First-principles data

| Formula | Symmetry | System | Functional | Result |
|---|---|---|---|---|
| CaCu$_2$F$_9$ | P321, No. 150 | - | r2SCAN | energy separation to the next valence band of the same spin 0.05 eV |
| Y6AuBr10 | P-1 | - | r2SCAN+rVV10 | Y 4d orbital occupancy per atom 1.9; occupied Y 4d band centre relative to E$_F$ -3.72 eV; Au 5d orbital occupancy per atom 9.3; occupied Au 5d band centre relative to E$_F$ -6.05 eV; Br 4p orbital occupancy per atom 5.4; occupied Br 4p band centre relative to E$_F$ -5.89 eV |
| Sc$_3$CrGa$_3$Ge$_2$ | P$\bar{6}$2m, No. 189 | - | r2SCAN | maximum sphere-projected spin moment 2.88 μB |
| LiY$_2$IrO$_6$ | P2$_1$/c, No. 14 | Mössbauer hyperfine parameters of 193Ir | r2SCAN | Ir isomer shift δ (vs. Ir metal) 0.07 mm/s |
| TaAlB$_4$ | Immm, No. 71 | - | r2SCAN | magnitude of C$_Q$(B) 0.829 MHz; highest nuclear quadrupole resonance frequency of boron 0.422 MHz |
| Mg2Ag3Au4 | C2/m | - | r2SCAN | average atomic basin volume of magnesium from Bader analysis 5.8 Å³; average atomic basin volume of silver from Bader analysis 18.1 Å³; average atomic basin volume of gold from Bader analysis 22.5 Å³ |
| Cs$_2$AlHF$_4$ | P4/mmm, No. 123 | - | HSE06 | computed energy gap 5.57 eV |
| Cs4Rb3KBr8 | R-3m | - | HSE06 | computed E$_g$ (with SOC) 5.35 eV |
| Ba$_2$Zn$_3$SnGe$_4$ | P$\bar{4}$m2, No. 115 | - | r2SCAN | bulk modulus K 56 GPa |
| Y$_3$Mg$_3$Rh$_2$Ag | P$\bar{6}$2m, No. 189 | - | r2SCAN | nearest-neighbour bond length d(Mg–Ag) 2.75 Å; nearest-neighbour bond length d(Mg–Rh) 2.83 Å; nearest-neighbour bond length d(Y–Rh) 3.00 Å |
| K$_2$YHfS$_4$ | P2/m, No. 10 | - | r2SCAN | electronic DOS at the Fermi energy 0.31 per eV per atom |
| Ba3HfIr2O9 | P63/mmc | - | r2SCAN | interband absorption edge 0.49 eV; solar absorptance at zero transmittance 79 %; visible light transmission (VLT) through a 10 nm film 70 %; energy width ΔE of the hyperbolic window 0.00 eV; mean imaginary part of the interband dielectric function from 800 to 2500 nm 2.7 |